{"compound": "pristine Cu(111)", "system": "ordered monolayer of the phosphonic acid C18H39O3P (R-PO(OH)2 → RPO3* + H2, R = octadecyl), 5.21 molecules/nm², 2 per cell", "method": "BEEF-vdW on rev-vdW-DF2 geometries", "remark": "not checked against measurements; includes a rearrangement of the surface", "ΔE_rxn per molecule (vs uncoated surface + gas, negative if favourable) [eV]": -0.96}
{"compound": "Al2O3(0001) (α phase, clean surface)", "system": "ordered monolayer of the phosphonic acid C10H6F17O3P (R-PO(OH)2 → RPO3H* + H*, R = 1H,1H,2H,2H-perfluorodecyl, H* on a surface anion), 2.04 molecules/nm², 2 per cell", "method": "rev-vdW-DF2", "remark": "not checked against measurements; protons moved, so the layer isn't quite the equation's product; includes a rearrangement of the surface", "ΔE_rxn per molecule (vs uncoated surface + gas, negative if favourable) [eV]": -4.73, "area-normalized reaction energy with respect to the uncoated substrate and the vapor (negative values favorable) [eV/nm²]": -9.7}
{"compound": "bare Ru(0001)", "system": "ordered monolayer of the thiol C10H5F17S (R-SH → RS* + ½ H2, R = 1H,1H,2H,2H-perfluorodecyl), 2.65 molecules per nm², 1 per cell", "method": "r2SCAN+rVV10 on rev-vdW-DF2 geometries", "remark": "not checked against measurements", "ΔE_rxn per molecule (vs uncoated surface + gas, negative if favourable) [eV]": -3.19, "φ (uncoated substrate) [eV]": 5.18}
{"compound": "pristine Mo(110)", "system": "ordered monolayer of the carboxylic acid C12H24O2 (R-COOH → RCOO* + ½ H2, R = undecyl), 3.58 molecules/nm², 1 per cell", "method": "BEEF-vdW on rev-vdW-DF2 geometries", "remark": "not checked against measurements; a carboxylate has bent over, and binds through its carbon too", "ΔE_rxn per molecule (vs uncoated surface + gas, negative if favourable) [eV]": -2.50}
{"compound": "bare monoclinic HfO2(-111) substrate", "system": "ordered monolayer of the thiol C2H6S (R-SH → RS* + H*, R = ethyl, H* on a surface anion), 2.29 molecules/nm², 1 per cell", "method": "r2SCAN+rVV10 on rev-vdW-DF2 geometries", "remark": "not checked against measurements", "ΔE_rxn per molecule (vs uncoated surface + gas, negative if favourable) [eV]": -1.88}
{"compound": "pristine W(110)", "system": "ordered monolayer of the thiol C11H22S (R-SH → RS* + ½ H2, R = undec-10-enyl), 3.54 molecules/nm², 1 per cell", "method": "optB88-vdW on rev-vdW-DF2 geometries", "remark": "not checked against measurements", "ΔE_rxn per molecule (vs uncoated surface + gas, negative if favourable) [eV]": -3.57}